DFT results

[PBEsol] C15 ZrFe2 (Fd-3m), V(Fe)^{×} center, supercell size: 24 atoms, chemical potential limit: Fe-rich: formation enthalpy = 2.82 eV